First-principles data

Q: What does ωB97M-V/C-PCM//B3LYP-D4 give for the breaking of the Y-O bond in a cluster model of Y2O3, YCl2(H2O)-OY(OH)2(H2O), on reaction with HCl in the aqueous phase (3 additional explicit water molecules, 1 M preassociated etchant, incoming ligand binds to the metal first) (remark: this method missed its lab check; the metal has fewer neighbors than in many solids, so may react far more easily than its film; the metal may hold too few waters; ωB97M-V's barriers on metals are below measured ones; forms with a further bridge, which can be much lower, were left out)?
A: The Gibbs energy barrier at 25 °C (largest rise from the reactants or any minimum reached first) is 110.0 kJ/mol and the log10 of the Eyring rate per bond in s⁻¹ (25 °C, 1 mol/L of preassociated etchant) is -6.5.

Q: What does LC-ωPBE-D3(BJ)/SMD//B3LYP-D4 give for the Sn–O scission reaction between HF and a water-solvated tin silicate cluster (Sn(OH)3-OSi(OH)3) (3 added explicit waters, c(etchant) = 1 mol/L, via initial addition of the new group to the metal) (remark: this method missed its lab check; the metal has fewer neighbors than in many solids, so may react far more easily than its film; the metal may hold too few waters; ωB97M-V's barriers on metals are below measured ones; forms with a further bridge, which can be much lower, were left out)?
A: The Gibbs energy barrier at 25 °C (largest rise from the reactants or any minimum reached first, even off the path) is 48.5 kJ/mol and the log10 of the Eyring rate per bond in s⁻¹ (25 °C, 1 mol/L of etchant) is 4.3.

Task: estimate the PBE0-D3(BJ)/SMD//B3LYP-D4 result for the aqueous cleavage of the Si-Br bond of Si(SiH3)3-Br (a cluster model of silicon after a halogen's etch) by OH⁻ (3 further explicit waters, etchant at 1 mol/L, direct path with no adduct) (remark: this method missed its lab check; rough, as its top isn't a saddle).
Answer: Gibbs energy barrier at 25 °C (largest rise from the reactants or any minimum reached first) 44.8 kJ/mol and log10 of the Eyring rate per bond in s⁻¹ (25 °C, 1 mol/L of etchant) 4.9

Task: estimate the PBE0-D3(BJ)/SMD//B3LYP-D4 result for hydrolytic Si–N scission mediated by aqueous NH3 in a Si(NHSiH3)3-NH2 cluster representing silicon nitride (3 added explicit waters, c(etchant) = 1 mol/L, along the associative path) (remark: this method missed its lab check; ωB97M-V's Si-N barriers are far below those from measured etch rates).
Answer: Gibbs energy barrier at 25 °C (largest rise from the reactants or any minimum reached first) 61.3 kJ/mol and log10 of the Eyring rate per bond in s⁻¹ (25 °C, 1 mol/L of etchant) 2.1

Task: estimate the LC-ωPBE-D3(BJ)/SMD//B3LYP-D4 result for the aqueous cleavage of the Si-N bond of Si(NH2)3-NHSi(NH2)3 (a cluster model of silicon nitride) by acid hydrolysis with H3O⁺ (3 further explicit waters, etchant at 1 mol/L, a second alternative to the lowest path found, associative path) (remark: this method missed its lab check; ωB97M-V's Si-N barriers are far below those from measured etch rates).
Answer: Gibbs energy barrier at 25 °C (largest rise from the reactants or any minimum reached first) 68.1 kJ/mol

Q: What does PBE0-D3(BJ)/SMD//B3LYP-D4 give for the wet-etch step in which H3PO4 in water breaks the Si-F bond of Si(OH)3-F (associative alternative to the lowest reaction path identified, at 1 M etchant with 3 more explicit waters) (remark: this method missed its lab check)?
A: The Gibbs energy barrier at 25 °C (largest rise from the reactants or any minimum reached first) is 71.5 kJ/mol.

Task: estimate the ωB97M-V/SMD//B3LYP-D4 result for the Si-O hydrolysis step in acidic wet etching of SiO2 (modeled by the Si(OH)3-OSi(OH)3 cluster) with aqueous H3O⁺ (1 further explicit water, etchant at 1 mol/L, associative path) (remark: this method missed its lab check; with so few waters the separated reactants lie too high, so the etchant seems too reactive).
Answer: Gibbs energy barrier at 25 °C (largest rise from the reactants or any minimum reached first) 83.0 kJ/mol, log10 of the Eyring rate per bond in s⁻¹ (25 °C, 1 mol/L of etchant) -1.8 and log10 of the second-order Eyring rate constant per bond in L mol⁻¹ s⁻¹ (25 °C, dilute limit) -1.8

Q: What does ωB97M-V/SMD//B3LYP-D4 give for Si–Si cleavage through HF-assisted water attack on Si(SiH3)F2-SiH3 (a molecular model of silicon) in aqueous solution (3 added explicit waters, c(etchant) = 1 mol/L, along the associative path) (remark: this method missed its lab check)?
A: The Gibbs energy barrier at 25 °C (largest rise from the reactants or any minimum reached first) is 95.5 kJ/mol, the log10 of the Eyring rate per bond in s⁻¹ (25 °C, 1 mol/L of etchant) is -3.9 and the log10 of the second-order Eyring rate constant per bond in L mol⁻¹ s⁻¹ (25 °C, dilute limit) is -3.9.

Task: estimate the PBE0-D3(BJ)/SMD//B3LYP-D4 result for the cleavage of the SiHF-Si backbond by HF2⁻ in water on an edge of the H-capped Si10 cage model of Si(100) (3 added explicit waters, c(etchant) = 1 mol/L, along the associative path) (remark: this method missed its lab check; B3LYP-D4 and ωB97M-V disagree, so the saddle may be misplaced).
Answer: Gibbs energy barrier at 25 °C (largest rise from the reactants or any minimum reached first) 77.7 kJ/mol and log10 of the Eyring rate per bond in s⁻¹ (25 °C, 1 mol/L of etchant) -0.8

Q: What does LC-ωPBE-D3(BJ)/SMD//B3LYP-D4 give for Ti-O bond breaking by Cl⁻(aq) in TiO2 modeled as a Ti(OH)3-OTi(OH)3 cluster (extra explicit H2O: 3, etchant: 1 mol/L, path: alternative to lowest found, mechanism: metal binds incoming group first) (remark: this method missed its lab check; the metal has fewer neighbors than in many solids, so may react far more easily than its film; the metal may hold too few waters; ωB97M-V's barriers on metals are below measured ones; forms with a further bridge, which can be much lower, were left out)?
A: The Gibbs energy barrier at 25 °C (largest rise from the reactants or any minimum reached first) is 60.2 kJ/mol.

Q: What does ωB97M-V/SMD//B3LYP-D4 give for the aqueous cleavage of the Ta-N bond of TaO(OH)2-NHTaO(OH)2 (a cluster model of the oxidised surface of a nitride of Ta) by H2O2 (keeping its O-O bond) (3 further explicit waters, etchant at 1 mol/L, a path on which the metal first binds the new group) (remark: this method missed its lab check; rough, as its top isn't a saddle; the metal has fewer neighbors than in many solids, so may react far more easily than its film; the metal may hold too few waters; ωB97M-V's barriers on metals are below measured ones; forms with a further bridge, which can be much lower, were left out)?
A: The Gibbs energy barrier at 25 °C (largest rise from the reactants or any minimum reached first) is 31.3 kJ/mol and the log10 of the Eyring rate per bond in s⁻¹ (25 °C, 1 mol/L of etchant) is 7.3.

Task: estimate the PBE0-D3(BJ)/SMD//B3LYP-D4 result for the aqueous oxidation of the Ge-H bond of GeH(GeH3)2-H (a cluster model of germanium) by H2O2 with NH3 (one-step oxidation by 1 molar preassociated etchant with 3 added explicit waters) (remark: this method missed its lab check; B3LYP-D4 and ωB97M-V disagree, so the saddle may be misplaced; ωB97M-V's barriers for Ge and SiGe are far above those from measured etch rates).
Answer: Gibbs energy barrier at 25 °C (largest rise from the reactants or any minimum reached first) 125.7 kJ/mol and log10 of the Eyring rate per bond in s⁻¹ (25 °C, 1 mol/L of preassociated etchant) -9.2

Task: estimate the PBE0-D3(BJ)/SMD//B3LYP-D4 result for the hydrolysis of the Si-Si bond in SiF3-Si(SiH3)3 (a cluster model of silicon) in aqueous solution (model with 3 extra explicit waters, reacting associatively in pure water) (remark: this method missed its lab check).
Answer: Gibbs energy barrier at 25 °C (largest rise from the reactants or any minimum reached first) 68.8 kJ/mol and log10 of the Eyring rate per bond in s⁻¹ (25 °C, in pure water) 0.7

Task: estimate the LC-ωPBE-D3(BJ)/SMD//B3LYP-D4 result for H2SO4-assisted hydrolysis of the Si–O bond in Si(OSiH3)2(CH3)-OSiH3 (a low-k organosilicate cluster model) in aqueous solution (explicit solvation by 3 extra waters, 1 molar etchant in preassociated form, associative channel) (remark: this method missed its lab check).
Answer: Gibbs energy barrier at 25 °C (largest rise from the reactants or any minimum reached first) 82.8 kJ/mol and log10 of the Eyring rate per bond in s⁻¹ (25 °C, 1 mol/L of preassociated etchant) -1.7

Q: What does ωB97M-V/C-PCM//B3LYP-D4 give for the breaking of the Si-O bond in a cluster model of SiO2, SiF3-OSi(OH)3, on reaction with HF2⁻ in the aqueous phase (associative alternative to the lowest reaction path identified, at 1 M etchant with 3 more explicit waters) (remark: this method missed its lab check)?
A: The Gibbs energy barrier at 25 °C (largest rise from the reactants or any minimum reached first) is 25.0 kJ/mol.

Q: What does PBE0-D3(BJ)/SMD//B3LYP-D4 give for the aqueous cleavage of the Si-O bond of SiF2-O in the ring SiF2O(SiH2O)4 (a cluster model of SiO2) by acid hydrolysis with H3O⁺ (3 added explicit waters, c(etchant) = 1 mol/L, along the associative path) (remark: this method missed its lab check; probably too high, as the hydronium must stay beside the bond)?
A: The Gibbs energy barrier at 25 °C (largest rise from the reactants or any minimum reached first) is 76.6 kJ/mol and the log10 of the Eyring rate per bond in s⁻¹ (25 °C, 1 mol/L of etchant) is -0.6.